Compound  System  Functional  Remark  Shortest interfacial S-W bond, adsorbate S to substrate W [Å]
HexSH adsorbed on W(110), with half a layer of O in threefold hollows (2×1)  molecular adsorption, coverage 0.88 nm⁻²  rev-vdW-DF2  at best metastable, as a reacted form is lower in r2SCAN+rVV10  2.44